PBEsol at r²SCAN's lattice gives the C–Zn complex (C_O–Zn_Al) in corundum (aluminium oxide) (defect charge +2, C1 point symmetry) a mean C–O distance (defect C to 2 O neighbours) of 1.427 Å.
HSE06 at r²SCAN's lattice predicts that C on O's site next to Ti on Zr's site in monoclinic ZrO2 (P21/c) (charge +4, at a 3-fold site of O, C1 symmetry) (remark: the structure may be metastable in r2SCAN) has a mean C–O distance (defect C to 2 O neighbours) of 1.274 Å.
HSE06 at r²SCAN's lattice predicts that C on O's site in HfZrO4 (Pc) (polar orthorhombic phase, Hf and Zr in alternate (001) planes, charge +3, at a 4-fold site of O, C1 symmetry) has a mean C–O distance (defect C to 2 O neighbours) of 1.381 Å.